DFT results

compound & space group & method & unscreened plasma energy of free electrons [eV] & least unscreened plasma energy over polarisations [eV] & lowest plasmon [eV] & sunlight absorbed by an opaque piece [%] & daylight through a 10 nm film [%] & width of hyperbolic range [eV] \\
\hline
LaSc2NiRh2Sn3 & Amm2, No. 38 & r2SCAN & 3.13 & 2.17 & 13.87 & 46 & 22 & 0.00 \\
Zr2As5 & Cmcm, No. 63 & r²SCAN+rVV10 & 4.06 & 1.17 & 18.75 & 41 & 27 & 0.49 \\